Calculated properties

We ran HSE06-D3(BJ)//r2SCAN+rVV10 on the reaction In (adatom) + Ga (top layer) → In (top layer) + Ga (adatom) (incorporation of an adatom) on clean GaSb (110) facet (1.58 nm² simulation cell) (remark: not checked against measurements; includes a rearrangement of the surface) and found that its incorporation energy (negative if favourable) is 0.30 eV.